elementary step CH3C(CH3)NCCH2* → CH3C(CH3)NC* + CH2* on NiSi(111) with mixed Ni/Si termination / RPBE//rev-vdW-DF2 / E_a from the adsorbed reactant 0.73 eV
amorphous Ga-Zn oxide (Ga:Zn = 1:1), Zn atom (neighbours O at 1.92, 1.94, 2.08 and 2.30 Å; nearest metal Ga at 2.79 Å; 5.45 Å from the defect) at an O vacancy holding one H (charge 0; as H on metal; the missing O was bonded to 2 Ga and 1 Zn; nearest metals Zn at 1.8 Å, Ga at 1.9 Å, Zn at 2.5 Å, Ga at 2.8 Å and Ga at 3.3 Å) / r²SCAN (remark: not checked against measurements; a learned potential made the glass; the isotropic part lacks core polarization; this form is never the stable one in HSE06) / zinc-67 isotropic hyperfine constant 11.8 MHz / principal value of A(⁶⁷Zn) with the smallest magnitude 3.3 MHz / intermediate-magnitude principal value of the ⁶⁷Zn hyperfine tensor 13.4 MHz / ⁶⁷Zn hyperfine principal value (largest in magnitude) 18.9 MHz
Be/O co-substituted wurtzite AlN (8.33% of cation sites Be, 8.33% of anion sites O), zero stress, one Al44Be4N44O4 special quasirandom structure (SQS) / r²SCAN+rVV10 / CN_eff(O) 3.0 / mean O bond length 1.829 angstrom
wurtzite AlN with Sc on 16.7% of the cation sites, (0001) film at -3% biaxial strain, one quasi-random Al40Sc8N48 cell / GGA-PBEsol (remark: not checked against measurements) / cell parameter a 3.092 angstrom / c-axis lattice constant 5.127 angstrom